Simulation summary

[DFT-HSE06] 4H-silicon carbide, substitutional vanadium impurity at the Si site complexed with a C interstitial, 4H polytype, charge +1, spin 1, on the quasi-cubic site of Si, about C3v symmetry, nucleus: C with 1 C at 1.32 Å and 1 V at 1.75 Å, part of the defect, 1.75 Å from the atom with the most spin (remark: the ground state is unsure): isotropic ¹³C hyperfine coupling constant = -2.04 MHz, anisotropic ¹³C HFC A_aniso (A∥ = A_iso + 2A_aniso) = -6.82 MHz, ∫(ρ↑ − ρ↓) dV over the atom's Voronoi cell = 0.374 electrons, PAW-sphere s spin population of the atom = 0.006 electrons, p contribution to the site's PAW-sphere spin magnetisation = 0.179 electrons
[r2SCAN on HSE06 geometries] C [Fd-3m], Si on C's site next to a vacancy of C, charge 0, spin 1, about D3d symmetry, nucleus: C with 4 C at 1.52 to 1.55 Å, 1.52 Å from the atom with the most spin, mean of 12 alike (remark: in a test radical the isotropic part was over 25% off the all-electron value): isotropic ¹³C hyperfine coupling constant = -2.10 MHz, anisotropic ¹³C HFC A_aniso (A∥ = A_iso + 2A_aniso) = 1.05 MHz